## TiNbF₆ [No. 225], neutral Ti-on-Nb antisite, supercell size: 32 atoms
AK13 results
total spin moment per cell: 11 μB
maximum site-projected spin moment: 1.714 μB

## FePd₃Cu [No. 63], (110) face, 7.6 Å thin film
HSE06 results
calculated Eg: 0.00 eV

## Fe₂Co₂Al₇ [No. 12]
EAM (force field) results
Hill shear modulus: 22.99 GPa
Hill Young's modulus EH: 63.39 GPa
Poisson's ratio (Voigt–Reuss–Hill average): 0.379
longitudinal sound speed in the polycrystalline material: 5.308 km/s
isotropic aggregate VS: 2.347 km/s
Debye temperature from elastic constants: 318.9 K

## Zr3Pd4Ge2Si2 [C2/m], Sb substituting for Si, 1 in 6
PET-OMAD-S (machine-learned potential) results
substitutional energy: 1.19 eV

## Hf₂ZrV₂Se₁₀ [No. 12], P substituting for Se (next to 2 Hf and 1 V), doped with 5% phosphorus
HSE06+D3(BJ) results
remark: doubtful: the cells may differ in a second way, such as a distortion that only some of them made, so their differences needn't come from the stated change
density of electronic states g(E) within roughly 0.4 eV on either side of the Fermi level: 0.158 states/eV per atom
spin polarisation near the Fermi level: 18.25 %
total spin moment per cell: 3.973 μB

## V3Se4 [P63/m], (0001) surface, 5.0 Å film
PBEsol results
calculated Eg: 0.00 eV

## Au₅Cu₄Ge [No. 123], (101) face, 9.2 Å thin film
HSE06 results
workfunction: 4.47 eV

## SrSbS₂I [No. 11], (010) face, 15.7 Å thin film
PBEsol results
mean nearest-neighbor separation: 2.697 angstrom
separation of the film's two opposite outermost atomic planes: 13.88 angstrom
smallest interatomic separation: 2.399 angstrom

## CsH₂PO₄ (cesium dihydrogen phosphate) [No. 43]
PBEsol results
me*: 0.47 m_e

## Ni₁₂P₅ [No. 2]
HSE06 results
density of electronic states g(E) within roughly 0.4 eV on either side of the Fermi level: 0.368 states/eV per atom

## NaAg2TlSe2 [P-3m1], (11-20) surface, 8.9 Å film
HSE06 results
CBM depth below vacuum: 3.40 eV

## LaCu2O4 [I41/a], neutral Cu vacancy, 28-atom cell
r²SCAN results
density of electronic states g(E) within roughly 0.4 eV on either side of the Fermi level: 0.182 states/eV per atom
spin polarisation near the Fermi level: 27.28 %
total spin moment per cell: 0.999 μB
maximum site-projected spin moment: 0.489 μB

## MgCd₂ZnS₄ [No. 160], (112̄0) face, 6.0 Å thin film
r²SCAN results
CBM depth below vacuum: 3.59 eV

## Cd₂AlBiO₆ [No. 146], neutral Bi vacancy defect, supercell size: 40 atoms
PBEsol+D3(BJ) results
total spin moment per cell: 5.001 μB
maximum site-projected spin moment: 0.553 μB

## Ru₃Pt₅Al₈ [No. 221]
PBEsol results
Poisson's ratio (Voigt–Reuss–Hill average): 0.395

## ScPd₄Ga₂Al [No. 166]
PET-OMat-S (machine-learned potential) results
E_form: -0.79 eV atom⁻¹